First-principles data

TiW2Ta in Pm, #6 was studied in PET-OMAD-S (machine-learned potential), where its bulk modulus B0 equals 205 GPa.

Within rVV10, Cu2GeCl6 in R-3, #148 is found to have a bulk modulus B0 of 22 GPa.

Within MACE-MPA-0 (machine-learned potential), Cr5TiSe6 in P-31m, #162 is found to have a bulk modulus B0 of 58 GPa.

Al7P4Sb3 in R3m, #160 was studied in PET-OMAD-S (machine-learned potential), where its bulk modulus B0 equals 66 GPa.

AgNiTi4 in Cmmm, #65 was studied in SevenNet-0 (machine-learned potential), where its bulk modulus B0 equals 122 GPa.

CoCuP in F-43m, #216 was studied in PBEsol, where its bulk modulus B0 equals 190 GPa.

NiRu5 in P-6m2, #187 was studied in PET-OMat-S (machine-learned potential), where its bulk modulus B0 equals 274 GPa.

Within PET-OMAD-S (machine-learned potential), RbO in Immm, #71 is found to have a bulk modulus B0 of 28 GPa.

Within PBEsol, MnTi3Mo2 in R-3m, #166 is found to have a bulk modulus B0 of 181 GPa.

Within PBEsol, Pd2MgCaO6 in Amm2, #38 is found to have a bulk modulus B0 of 151 GPa.

EuAgSn3 in I4mm was studied in HSE06, where its bulk modulus B0 equals 49 GPa.

Within rVV10, HfZrS2Te2 in P3m1 is found to have a bulk modulus B0 of 32 GPa.

Within PBEsol, GaCr4 in I4/m, #87 is found to have a bulk modulus B0 of 244 GPa.

Within PBEsol, ordered CaSn0.5Ge0.5Se2 in P2/m, #10 is found to have a bulk modulus B0 of 55 GPa.

SnZnPbMgTe4 in P2/m, #10 was studied in PBEsol, where its bulk modulus B0 equals 50 GPa.

V4WC5 in P-6m2, #187 was studied in MACE-MPA-0 (machine-learned potential), where its bulk modulus B0 equals 350 GPa.

HgNi4Sb in C2/m, #12 was studied in HSE06, where its bulk modulus B0 equals 156 GPa.

AgAl2AsSe2 in I-4m2 was studied in BEEF-vdW, where its bulk modulus B0 equals 53 GPa.

Within PBEsol, ZnAuZr2 in Pmm2, #25 is found to have a bulk modulus B0 of 123 GPa.

Within PET-OMat-S+D3(BJ) (machine-learned potential), InAl6P7 in R3m is found to have a bulk modulus B0 of 84 GPa.

Within PBEsol, CuCoTi in Cmcm, #63 is found to have a bulk modulus B0 of 184 GPa.

Y2Pt2Cu in Immm was studied in PET-OMat-S (machine-learned potential), where its bulk modulus B0 equals 109 GPa.

Bi2CaS4 in R-3m, #166 was studied in rev-vdW-DF2, where its bulk modulus B0 equals 37 GPa.

Within SevenNet-l3i5 (machine-learned potential), ordered CsGaSe0.5Te1.5 in C2, #5 is found to have a bulk modulus B0 of 16 GPa.